Calculated properties

r2SCAN run on trigonal NiZnSn2 [P-3m1], silver at the zinc position, under -2% of biaxial strain in the (0001) plane, 11.1% Ag finished: density of states within about 0.4 eV of the Fermi level = 0.344 states/eV per atom
PBE run on tetragonal NaAgSc2Te2Se2 [P4/mmm], magnesium at the silver position, 1 in 4 finished: density of states within about 0.4 eV of the Fermi level = 0.265 states/eV per atom
LDA run on orthorhombic ZrTiN [Cmmm], oxygen at the nitrogen position (next to 4 Ti and 2 Zr), 1 in 8 finished: density of states within about 0.4 eV of the Fermi level = 0.574 states/eV per atom
rev-vdW-DF2 run on hexagonal ordered Ta0.5Nb0.5SSe [P-6m2], scandium at the niobium position, 1 in 4 finished: density of states within about 0.4 eV of the Fermi level = 0.590 states/eV per atom
PBE run on tetragonal Li2CuS2 [P-4m2], neutral missing lithium atom (site 1 of 2), under -1.5% of biaxial strain in the (001) plane (on the ordered crystal's own axes), 30-atom cell finished: density of states within about 0.4 eV of the Fermi level = 0.560 states/eV per atom
r2SCAN run on Pt2Pd2GeSn [Pmmm] finished: density of states within about 0.4 eV of the Fermi level = 0.277 states/eV per atom
PBE run on orthorhombic CuSeS [Pca21] finished: density of states within about 0.4 eV of the Fermi level = 0.566 states/eV per atom
LAK run on tetragonal Ti4Nb3Al9 [P4/mmm] finished: density of states within about 0.4 eV of the Fermi level = 0.553 states/eV per atom
PBEsol run on orthorhombic Ru3Pt [Pmm2] finished: density of states within about 0.4 eV of the Fermi level = 1.068 states/eV per atom
r²SCAN+rVV10 run on trigonal ordered NbMoS2.5Se1.5 [P3m1], antimony at the selenium position (site 3 of 3), 16.7% Sb finished: density of states within about 0.4 eV of the Fermi level = 0.339 states/eV per atom
SCAN run on orthorhombic PdNiSi2 [Pmm2], carbon at the silicon position (next to 2 Ni, 4 Pd and 4 Si), 12.5% C finished: density of states within about 0.4 eV of the Fermi level = 0.299 states/eV per atom
r2SCAN run on Ta2NbIr [Fm-3m] finished: density of states within about 0.4 eV of the Fermi level = 0.439 states/eV per atom